Calculated properties

compound  system  theory  remark  result  measured
Yb$_{3}$Si$_{5}$/BeTe (110) Schottky contact  -  r²SCAN with HSE06 band edges  this method failed a lab check: a barrier's change between two contacts on one III–V crystal; this method failed a lab check: a barrier's change between two nitrides or other such compounds on Si or Ge  Schottky barrier to the conduction band 1.94 eV; Schottky barrier to the valence band 0.47 eV  -
Al/Si (111) Schottky contact  -  r²SCAN with HSE06 band edges  -  Schottky barrier to the conduction band 0.52 eV; Schottky barrier to the valence band 0.60 eV  Al on Si: Schottky barrier for electrons = 0.72 eV (n+ Si contact), Schottky barrier for holes = 0.58 eV (p-type, typical value)
orthorhombic CoB (110) deposited on triclinic Ca$_{2}$V$_{2}$O$_{7}$ (001)  -  r²SCAN+rVV10  this method failed a lab check: work of separation  interfacial work of separation 1.60 J m-2  -
hexagonal Pt$_{2}$Si$_{3}$ (10$\bar{1}$0) contact to monoclinic Ba$_{2}$TiO$_{4}$ (001)  -  r²SCAN+rVV10 with HSE06 band edges  this method failed a lab check: a barrier's change between two metals on one substrate  Schottky barrier to the conduction band 2.97 eV; Schottky barrier to the valence band 2.80 eV  -
Fm-3m BaSe(100) on I-42d SiO2(001)  -  r²SCAN+rVV10  -  closest atomic contact across the interface 2.27 Å; interface dipole potential step ΔV -3.14 eV  -
TaSn$_{2}$/SiGe (001) Schottky contact  -  r2SCAN  -  interface energy 0.87 J m-2  -
Ga substituting for Ge at the NiGe(101)/Ge(111) interface  impurity sheet density 1.79×10¹⁴ cm⁻²  r2SCAN  an idealized interface; this method failed its lab check  segregation energy relative to bulk germanium -0.67 eV; interface segregation energy with respect to a bulk-like site in NiGe -0.30 eV; partition energy in NiGe relative to Ge -0.37 eV  -
cubic Cu$_{3}$NbSe$_{4}$ (110) deposited on cubic CdS (110)  -  r²SCAN+rVV10  -  interfacial work of separation 0.70 J m-2; closest atomic contact across the interface 2.19 Å; interface dipole potential step ΔV -0.15 eV  -
Rh (001) on a LaAlO$_{3}$ (10$\bar{1}$4) substrate  -  r²SCAN+rVV10 with HSE06 band edges  -  Schottky barrier to the conduction band 2.05 eV  -
BiGa/a-ZrO$_{2}$ interface  -  r²SCAN with HSE06 band edges  a learned potential made the glass; doubtful  Schottky barrier to the valence band 3.947 eV  -
substitutional Al on the Si site at the C49-TiSi$_{2}$(010)/Si(001) interface  impurity sheet density 0.84×10¹⁴ cm⁻²  r2SCAN  a nearly equal site gives another shift; an idealized interface; this method failed its lab check  change in n-type Schottky barrier height (doped − undoped) 0.10 eV  -
InSe (0001) [P$\bar{6}$m2]/cubic RuSi (100)  -  r²SCAN+rVV10 with HSE06 band edges  -  valence band offset of InSe with respect to RuSi -0.78 eV; conduction band offset of InSe with respect to RuSi -0.37 eV  -
Mg0.0625Zn0.9375O/Mg0.1875Zn0.8125O on GaN(0001)  -  HSE06+SOC  this method failed a lab check: barrier for holes  valence band offset of Mg$_{0.0625}$Zn$_{0.9375}$O with respect to Mg$_{0.1875}$Zn$_{0.8125}$O 0.095 eV  -
Sr$_{0.5}$Pb$_{0.5}$Sn$_{0.5}$Ti$_{0.5}$O$_{3}$–KTaO$_{3}$ heterointerface, coherently strained to (001)-oriented KTaO$_{3}$  -  a dielectric-dependent hybrid+SOC  this method failed a lab check: barrier for electrons  conduction band offset of KTaO$_{3}$ with respect to Sr$_{0.5}$Pb$_{0.5}$Sn$_{0.5}$Ti$_{0.5}$O$_{3}$ -0.887 eV  -
Ni$_{2}$Si/Si (111) Schottky contact, with interfacial Mg  -  r²SCAN with HSE06 band edges  this method failed its lab check  Schottky barrier to the conduction band 0.25 eV; Schottky barrier to the valence band 0.87 eV  -
Fm-3m TiC(100) on P63/mmc Tl(0001)  -  r²SCAN+rVV10  -  interfacial work of separation 1.19 J m-2; closest atomic contact across the interface 2.53 Å; Φ(TiC) − Φ(Tl) 0.95 eV  -
tetragonal Sn (101) deposited on CsCl-type HoMg (110)  -  r²SCAN+rVV10  -  interfacial work of separation 2.11 J m-2; closest atomic contact across the interface 2.89 Å; Φ(Sn) − Φ(HoMg) 0.33 eV  -
F-43m CuBr(110) on P63/mmc SrAgP(10-10)  -  r²SCAN+rVV10 with HSE06 band edges  -  valence band offset of CuBr with respect to SrAgP -1.08 eV; conduction band offset of CuBr with respect to SrAgP 0.16 eV  -
a-Ba$_{0.7}$Sc$_{0.3}$O$_{1.15}$/GaAs interface  -  dielectric-dependent PBE0  a learned potential made the glass; this method failed its lab check  computed dielectric film band gap (E$_{g}$) 4.461 eV  -
K$_{0.5}$Ag$_{0.5}$NbO$_{3}$–LaGa$_{0.25}$Sc$_{0.75}$O$_{3}$ heterointerface, coherently strained to (001)-oriented K$_{0.5}$Ag$_{0.5}$NbO$_{3}$  -  a dielectric-dependent hybrid+SOC  this method failed a lab check: barrier for electrons  conduction band offset of LaGa$_{0.25}$Sc$_{0.75}$O$_{3}$ with respect to K$_{0.5}$Ag$_{0.5}$NbO$_{3}$ 3.259 eV  -
Pd (111) on a ZrSi$_{2}$ (111) substrate  -  r²SCAN+rVV10  this method failed its lab check  interfacial work of separation 4.12 J m-2; work of adhesion (capped at twice the metal surface energy) 3.78 J m-2; contact angle θ 0 degrees  -
Pb (001) on a HfSiO$_{4}$ (100) substrate  -  r²SCAN+rVV10 with HSE06 band edges  -  Schottky barrier to the conduction band 2.21 eV  -
4H SiC (11$\bar{2}$0) deposited on orthorhombic InPO$_{4}$ (011)  -  r²SCAN+rVV10  -  interfacial work of separation 1.74 J m-2; closest atomic contact across the interface 1.68 Å; interface dipole potential step ΔV -0.60 eV  -
2D heterostructure Mo$_{0.25}$W$_{0.75}$S$_{2}$/MoSeS  -  HSE06 with r²SCAN's spin-orbit shift  -  computed band gap E$_{g}$ of MoSeS 1.938 eV; computed band gap E$_{g}$ of Mo$_{0.25}$W$_{0.75}$S$_{2}$ 2.048 eV  -